Computed values

r²SCAN+D4 run on Sb8Te3 (R-3m) finished: mean atomic volume = 33.7 Å³ per atom